r2SCAN gives tetragonal zirconium gallium boride Zr4GaB (space group P4/mcc, #124) a reflectance at 589 nm of 51.34 %, an optical constant n at 589 nm of 2.410, a k (589 nm) of 2.861, an optical constant n at 193 nm of 1.802 and a k (193 nm) of 2.506.
r2SCAN predicts that tetragonal titanium phosphide Ti4P5 (space group I4/m, #87) has a reflectance at 589 nm of 48.45 %, an optical constant n at 589 nm of 3.463, a k (589 nm) of 2.637, an optical constant n at 193 nm of 1.513 and a k (193 nm) of 1.793.
PBEsol gives Te replacing Ag (TeAg) in delafossite silver aluminium oxide (space group R-3m, #166) (14.3% Te) a reflectance at 589 nm of 20.86 %, an optical constant n at 589 nm of 2.644, a k (589 nm) of 0.294, an optical constant n at 193 nm of 1.356 and a k (193 nm) of 0.921.
PBEsol gives Hf replacing Ga (HfGa) in gallium mononitride (1 in 18) a reflectance at 589 nm of 14.07 %, an optical constant n at 589 nm of 2.199, a k (589 nm) of 0.041 and an optical constant n at 193 nm of 2.622.
PBEsol predicts that monoclinic intermetallic WPd3Au (space group Cm, #8) has a reflectance at 589 nm of 64.51 %, an optical constant n at 589 nm of 5.282, a k (589 nm) of 4.479, an optical constant n at 193 nm of 1.169 and a k (193 nm) of 1.837.
PBEsol predicts that trigonal LaAgSeSO8 (space group P3m1, #156) has a reflectance at 589 nm of 10.63 %, an optical constant n at 589 nm of 1.967, a k (589 nm) of 0.000, an optical constant n at 193 nm of 2.193 and a k (193 nm) of 0.560.
r2SCAN gives hexagonal barium magnesium germanide Ba2Mg6Ge3 (space group P-62m, #189) a reflectance at 589 nm of 49.34 %, an optical constant n at 589 nm of 4.188, a k (589 nm) of 2.480, an optical constant n at 193 nm of 0.645 and a k (193 nm) of 1.683.
HSE06+BSE gives orthorhombic yttrium gallium scandium nitride YGa2ScN4 (space group Pmm2, #25) a reflectance at 589 nm of 19.93 % and an optical constant n at 589 nm of 2.613.
PBEsol gives Y2AlCoIr2 (space group C2/m) a reflectance at 589 nm of 59.23 %, an optical constant n at 589 nm of 3.147, a k (589 nm) of 3.699, an optical constant n at 193 nm of 1.390 and a k (193 nm) of 1.765.
r2SCAN predicts that Na2Cd2PSb (space group Cm) has a reflectance at 589 nm of 37.40 %, an optical constant n at 589 nm of 3.741, a k (589 nm) of 1.194, an optical constant n at 193 nm of 0.887 and a k (193 nm) of 2.109.
r2SCAN gives tetragonal intermetallic AuCuSn (space group P4/nmm, #129) (remark: doubtful: two programs disagree under PBEsol) a reflectance at 589 nm of 76.77 % and an optical constant n at 193 nm of 0.985.
PBEsol predicts that cubic intermetallic ScNiCuSn (space group F-43m, #216) has a reflectance at 589 nm of 48.29 %, a k (589 nm) of 2.680, an optical constant n at 193 nm of 1.481 and a k (193 nm) of 2.510.